Crystal  Symmetry  System  Method  Remark  Result
Cd₅HgS₃Te₃  Cm  -  r2SCAN  -  avg. distance from Te to its 4 NNs 2.809 Å
MnIr₄  I4/m  -  LDA  not the ground state  net magnetic moment μ 0.4 Bohr magnetons per atom
Hf₅ZrRu₆ (010) surface  Cmmm  thickness t = 20.5 Å  GAM  doubtful: it includes the strain energy of another functional's geometry  surface energy per unit area 2.7 J m⁻²
CaNbBi2O8  Cmmm  (010) surface, 7.1 Å film  r²SCAN+D3(BJ)-ATM  -  work function 6.1 eV
ordered GaAs₀.₂₅Sb₀.₇₅  P4̄m2  neutral interstitial As (Asᵢ), vs. pure elements, 32 atoms/cell  PBEsol  -  formation energy 2.4 eV
MgWSe₄  P2/c  -  PET-OMAD-S (machine-learned potential)  -  compression modulus 55 GPa
Ca₂InGaPN  Imm2  -  HSE06  -  computed band gap 0.0 eV
RbY₂TlS₄ (112̄0) surface  P6̄m2  thickness t = 10.0 Å  HSE06  -  E_vac − E_CBM 1.7 eV
TaMn₂Ge (110) surface  Fm3̄m  thickness t = 10.4 Å  PBEsol  -  average DOS within approximately ±0.2 eV of the Fermi level 0.709 states/eV per atom; spin polarization near EF -32.09 %; largest atomic spin magnetic moment 2.025 μ_B
RuCoNi  C2/m  -  r²SCAN+rVV10  -  net magnetic moment μ 1.1 Bohr magnetons per atom
WMoSeTe3  P3m1  Sb substituting for W (next to 6 Se), 25% Sb  r²SCAN+rVV10  -  computed highest occupied to lowest unoccupied eigenvalue gap 0.000 eV
Ta₂VW₃  P4/mmm  neutral vanadium-on-Ta antisite defect, 24-atom simulation cell  r2SCAN  -  mean outward relaxation of the nearest neighbours around the defect -0.022 Å; maximum displacement of a host atom from its unrelaxed position 0.038 Å
Hf₃Zr₄TaN₈  R3̄m  Ti replacing Zr (Ti_Zr) (site 1 of 2), 1-in-8 replacement  r2SCAN  -  lattice parameter a 6.388 Å; lattice constant c 15.70 Å; doped-site bond distance d_avg, averaged over the 6 nearest neighbours 2.259 Å; volume change per atom -1.072 %
InAl9Sb10  P1  Ti substituting for Al (site 9 of 9), 1 in 18  rVV10  -  net spin magnetisation per cell 1 μ_B; largest atomic spin magnetic moment 0.823 μ_B
ZrCoZn₄  Pmma  neutral vacancy on the Co sublattice (V_Co), 24-atom simulation cell  PBEsol  -  average DOS within approximately ±0.4 eV of the Fermi level 0.549 states/eV per atom
Mg6GaO8  Fm-3m  -  HSE06  -  average DOS within approximately ±0.4 eV of the Fermi level 0.359 states/eV per atom
ordered ZnGeP₁.₅As₀.₅  C2  -  SevenNet-l3i5+D3(BJ) (machine-learned potential)  -  isotropic shear modulus μ (Hill approximation) 28.52 GPa; VRH Young's modulus 76.02 GPa; ω_max(Γ) of the simulation cell 347.6 cm⁻¹; Poisson's ratio from the Hill-averaged bulk and shear moduli 0.333; speed of sound (longitudinal, polycrystalline) 5.021 km s⁻¹; polycrystalline shear wave velocity 2.514 km s⁻¹
SnHgS₂ (110) surface  P1̄  thickness t = 9.2 Å  r2SCAN  -  average DOS within approximately ±0.2 eV of the Fermi level 0.167 states/eV per atom
Pd₃PtSi₄  Pm  -  LDA  -  average DOS within approximately ±0.4 eV of the Fermi level 0.276 states/eV per atom
Sr₂CuSO₂  Immm  -  vdW-DF-C09  doubtful: the cell and its end members may not have kept one structure  mixing energy relative to Sr₂CuO₃ and Sr₂CuS₃ in the Immm structure 247.9 meV per atom
Mg₃LaY₂Ir₃ (010) surface  Amm2  thickness t = 6.3 Å  mBEEF  -  work function 3.3 eV
ZrTaAlC  P6₃mc  -  SevenNet-l3i5 (machine-learned potential)  -  compression modulus 144 GPa
Ba₃Mg₂Cu₂Sb₄  P3̄m1  neutral vacancy on the Ba sublattice (V_Ba) (9-fold site), 44-atom simulation cell  LDA  -  largest atomic spin magnetic moment 0.002 μ_B
CuAlSSe  Cc  (010) surface, 15.3 Å film  r2SCAN  -  E_vac − E_VBM 5.5 eV